| compound | space group | functional | calculated band-gap energy [eV] |
|---|---|---|---|
| CdPbSeTe | R3m | PBEsol | 0.61 |